Calculated properties

- iron(II) fluoride (FeF2) in #122: r2SCAN+U enthalpy of formation -2.28 eV atom⁻¹ [observed: FeF2 (P42/mnm): formation enthalpy -705.8 kJ/mol (298.15 K)]
- lithium yttrium iodide (Li3YI6) in #5: DFT-r2SCAN enthalpy of formation -1.48 eV atom⁻¹
- YTa2N2 in #164: DFT-r2SCAN enthalpy of formation -1.23 eV atom⁻¹
- TlPO4 in Cmcm: DFT-PBE enthalpy of formation -1.57 eV atom⁻¹
- Mn(OH)Cl in #186: r2SCAN+rVV10 enthalpy of formation -1.56 eV atom⁻¹
- RbCuHgS2 in #119: r2SCAN+rVV10 enthalpy of formation -0.56 eV atom⁻¹
- SiClF3 in Cmc21: r2SCAN+D4 enthalpy of formation -2.91 eV atom⁻¹
- NaLiSb2O4 in #2: DFT-r2SCAN enthalpy of formation -1.65 eV atom⁻¹
- RbNaIrO4 in #13: DFT-r2SCAN enthalpy of formation -1.27 eV atom⁻¹
- MgV4O5 in #160: r2SCAN+U enthalpy of formation -2.26 eV atom⁻¹
- aluminum oxyfluoride (AlOF) in #59: rev-vdW-DF2 enthalpy of formation -3.36 eV atom⁻¹
- Li2InGaSn2 in #115: DFT-r2SCAN enthalpy of formation -0.27 eV atom⁻¹
- Cs3FeF5 in C2/c: r2SCAN+U enthalpy of formation -2.72 eV atom⁻¹
- Li5IO6 in #12: DFT-PBE enthalpy of formation -1.53 eV atom⁻¹ [observed: Li5IO6 (phase not stated): formation enthalpy -2044 kJ/mol (298 K)]
- Pb3O(OH)2I2 in #12: DFT-r2SCAN enthalpy of formation -1.08 eV atom⁻¹
- BeNiF5 in P1: r2SCAN+U enthalpy of formation -2.51 eV atom⁻¹